DFT results

| Compound | Symmetry | Theory | Magnetic moment [μB/atom] |
|---|---|---|---|
| FeNi4P | C2/m, monoclinic | r²SCAN | 0.77 |